| crystal | symmetry | functional | magnetic moment per atom [Bohr magnetons per atom] |
|---|---|---|---|
| cesium barium indium bromide CsBaInBr4 | Imma | DFT-r2SCAN | 0.00 |